DFT results

transition-state theory on HSE06-D3(BJ)//r2SCAN+rVV10 run on a-SiO2 slab with 4.1 surface OH per nm², reaction O-H* + Ru(tmm)(CO)3 → O-Ru(CO)3(tmm·H)* (Ru(tmm)(CO)3 = tricarbonyl(trimethylenemethane)ruthenium) at a full inhibitor layer of benzoic acid (bound by PhCOOH + OH* → C7H5O2* + H2O; 3.4 per nm²), 1.45 nm² cell, gas at 10 Pa (remark: not checked against measurements; from a constrained structure, not a true saddle; one patch of a glass that a learned potential made; other bonds change too; the final products' energy is unknown; the slab has a lower form; with estimated vibrations) finished: log10 of the net rate per site in s⁻¹ at 150 °C, for this reaction in the absence of competing ones = -35.9, log10 of the net rate per site in s⁻¹ at 250 °C, for this reaction in the absence of competing ones = -29.4, log10 of the net rate per site in s⁻¹ at 350 °C, for this reaction in the absence of competing ones = -24.9
transition-state theory on r2SCAN+rVV10 run on Ge(100)-2×1:H, with a single H on every dimer atom, reaction PCl3 → PCl2* + Cl*, 1.28 nm² cell, gas at 10 Pa (remark: this method missed its lab check on sticking probabilities; a structure isn't fully relaxed; an approximate top, which may be no true saddle; other bonds change too; the product can fall back, so it assumes a further step that takes 1 s; the saddle may be that of another motion) finished: log10 of the net rate per site in s⁻¹ at 150 °C, for this reaction in the absence of competing ones = -13.1, log10 of the net rate per site in s⁻¹ at 250 °C, for this reaction in the absence of competing ones = -10.6, log10 of the net rate per site in s⁻¹ at 350 °C, for this reaction in the absence of competing ones = -9.7, log10 of the net rate per site in s⁻¹ at 450 °C, for this reaction in the absence of competing ones = -9.9
transition-state theory on HSE06-D3(BJ)//r2SCAN+rVV10 run on a-MoO3 with 4.1 OH/nm² (Mo native oxide model), reaction C4H12NSi* + H2 → C4H13NSi + H* at a full inhibitor layer of bis(dimethylamino)dimethylsilane (bound by SiMe2(NMe2)2 + H* → SiC4H12N* + C2H7N; 2.0 per nm²), 1.46 nm² cell, gas at 10 Pa (remark: r2SCAN+rVV10 missed its lab check on layers' densities and losses; from a constrained structure, not a true saddle; one patch of a glass that a learned potential made; with estimated vibrations) finished: log10 of the net rate per site in s⁻¹ at 150 °C, for this reaction in the absence of competing ones = -17.6, log10 of the net rate per site in s⁻¹ at 250 °C, for this reaction in the absence of competing ones = -13.5, log10 of the net rate per site in s⁻¹ at 350 °C, for this reaction in the absence of competing ones = -10.7, log10 of the net rate per site in s⁻¹ at 450 °C, for this reaction in the absence of competing ones = -8.6
transition-state theory on HSE06-D3(BJ)//r2SCAN+rVV10 run on Cu2O(100) with 5.6 bridging OH per nm² (a model of copper's native oxide), carrying the product of O-H* + Mo(MeCp)(CO)2(NO) → O-Mo(CO)2(NO)* + MeCpH, reaction Mo(CO)2(NO)* + H2 → MoH(CO)2(NO)* + H* (with that H on an atom that held the fragment), 1.43 nm² cell, gas at 10 Pa (remark: not checked against measurements; the product can fall back, so it assumes a further step that takes 1 s) finished: log10 of the net rate per site in s⁻¹ at 150 °C, for this reaction in the absence of competing ones = -8.1, log10 of the net rate per site in s⁻¹ at 250 °C, for this reaction in the absence of competing ones = -8.5, log10 of the net rate per site in s⁻¹ at 350 °C, for this reaction in the absence of competing ones = -8.8, log10 of the net rate per site in s⁻¹ at 450 °C, for this reaction in the absence of competing ones = -9.0